formula & space group & system & functional & result \\
\hline
FeCo$_{5}$Au$_{2}$N$_{2}$ & I4/mmm, #139 & - & PBEsol & electronic density of states near the Fermi level (within about 0.2 eV) 0.923 states/eV per atom; spin polarisation of the electronic states near the Fermi level -66.03 %; maximum site-projected spin moment 2.406 μB \\
Pd$_{2}$Pt$_{2}$Cu & Cmcm, #63 & - & r2SCAN+rVV10 & electronic density of states near the Fermi level (within about 0.2 eV) 1.426 states/eV per atom \\
Fe2P-type Pd$_{2}$Si & - & +2% biaxial strain in (10-10), no Poisson relaxation & PBEsol & electronic density of states near the Fermi level (within about 0.2 eV) 0.217 states/eV per atom; strain energy per atom 13.79 meV atom⁻¹; average in-plane stress (σ$_{xx}$ + σ$_{yy}$)/2 (tensile > 0) 7.434 GPa \\
La3LuBiSb3 & Amm2 & +1.5% biaxial strain in the (001) plane, other dimensions held & BEEF-vdW & electronic density of states near the Fermi level (within about 0.2 eV) 0.115 states/eV per atom \\